First-principles data

[r²SCAN+rVV10] amorphous HfO2 with 6.7 OH per nm², C atom (in C5HF6O2; bonded to O and 2 C; one of 2 alike) of reacted hexafluoroacetylacetone (enol) (split into C5HF6O2 (on Hf) and H (on O)), coverage 0.84 per nm² (remark: one small patch, and a learned potential made the glass; other products may be lower): length of the C–O bond = 1.26 Å, min. C-C bond distance = 1.38 Å, d_max(C–C) = 1.54 Å, height along the surface normal, measured from the adsorbate-free slab's topmost heavy atom = -0.4 Å